Calculated properties

Formula & Space group & System & Method & Remark & Result \\
\hline
Ti$_{6}$CO$_{2}$ & No. 162 & fluorine interstitial ($\mathrm{F_{i}}$) & r²SCAN & - & F–host binding energy for a single guest atom 3.39 eV; ΔV on adding one F atom 4.1 Å³; change in the cell's net magnetic moment due to a single fluorine interstitial 0.00 Bohr magnetons \\
V5SiC2 & I4/mcm & interstitial F & r²SCAN & - & F–host binding energy for a single guest atom 0.43 eV; ΔV on adding one F atom 9.8 Å³; change in the cell's net magnetic moment due to a single fluorine interstitial 0.00 Bohr magnetons \\
SrLaNi₈B₂ & P6/mmm, #191 & interstitial F (Fᵢ) & r²SCAN & - & F–host binding energy for a single guest atom 1.67 eV; ΔV on adding one F atom 10.4 Å³; change in the cell's net magnetic moment due to a single fluorine interstitial 0.00 Bohr magnetons \\
Hf$_{4}$GaC$_{2}$ & No. 63 & fluorine interstitial ($\mathrm{F_{i}}$) & r²SCAN & - & F–host binding energy for a single guest atom 3.31 eV; ΔV on adding one F atom 7.5 Å³; change in the cell's net magnetic moment due to a single fluorine interstitial 0.00 Bohr magnetons \\
IrZn$_{15}$ & No. 187 & fluorine interstitial ($\mathrm{F_{i}}$) & r²SCAN & - & F–host binding energy for a single guest atom 2.04 eV; ΔV on adding one F atom 15.7 Å³; change in the cell's net magnetic moment due to a single fluorine interstitial 0.00 Bohr magnetons \\
Sc$_{4}$HfN$_{5}$ & No. 71 & fluorine interstitial ($\mathrm{F_{i}}$) & LDA & - & F–host binding energy for a single guest atom 0.38 eV; ΔV on adding one F atom 11.4 Å³; change in the cell's net magnetic moment due to a single fluorine interstitial 0.00 Bohr magnetons \\
MgMo$_{2}$O$_{7}$ & No. 14 & fluorine interstitial ($\mathrm{F_{i}}$) & r²SCAN & - & F–host binding energy for a single guest atom 0.61 eV; ΔV on adding one F atom 4.2 Å³; change in the cell's net magnetic moment due to a single fluorine interstitial 1 Bohr magnetons \\
CaNbO3 & Pnma & interstitial F & r²SCAN & - & F–host binding energy for a single guest atom 3.35 eV; ΔV on adding one F atom 4.3 Å³; change in the cell's net magnetic moment due to a single fluorine interstitial 0.63 Bohr magnetons \\
Ta$_{4}$GaC$_{3}$ & No. 194 & fluorine interstitial ($\mathrm{F_{i}}$) & PBEsol & - & F–host binding energy for a single guest atom 1.83 eV; ΔV on adding one F atom 6.6 Å³; change in the cell's net magnetic moment due to a single fluorine interstitial 0.00 Bohr magnetons \\
Y4CoGa12 & Im-3m & interstitial F & r²SCAN & - & F–host binding energy for a single guest atom 2.33 eV; ΔV on adding one F atom 15.8 Å³; change in the cell's net magnetic moment due to a single fluorine interstitial 0.00 Bohr magnetons \\
Nb8Ni2PdSb4 & I-42m & interstitial F & PBEsol & - & F–host binding energy for a single guest atom 1.89 eV; ΔV on adding one F atom 10.4 Å³; change in the cell's net magnetic moment due to a single fluorine interstitial 0.00 Bohr magnetons \\
Nb$_{3}$Si & No. 82 & fluorine interstitial ($\mathrm{F_{i}}$) & r²SCAN & - & F–host binding energy for a single guest atom 1.65 eV; ΔV on adding one F atom 10.3 Å³; change in the cell's net magnetic moment due to a single fluorine interstitial 0.00 Bohr magnetons \\
Sr$_{2}$CuAl$_{7}$ & No. 115 & fluorine interstitial ($\mathrm{F_{i}}$) & r²SCAN & with the framework broken & F–host binding energy for a single guest atom 3.93 eV \\
Fe$_{2}$Pd & No. 227 & fluorine interstitial ($\mathrm{F_{i}}$) & r²SCAN & sensitive to the k-mesh & F–host binding energy for a single guest atom -0.06 eV \\
Cd$_{4}$SeS$_{3}$ & No. 31 & fluorine interstitial ($\mathrm{F_{i}}$) & r²SCAN+rVV10 & may include the filling of a band & F–host binding energy for a single guest atom 1.61 eV \\
Co$_{7}$Ge & No. 25 & fluorine interstitial ($\mathrm{F_{i}}$) & r²SCAN & - & F–host binding energy for a single guest atom -0.45 eV; ΔV on adding one F atom 16.2 Å³; change in the cell's net magnetic moment due to a single fluorine interstitial 0.91 Bohr magnetons \\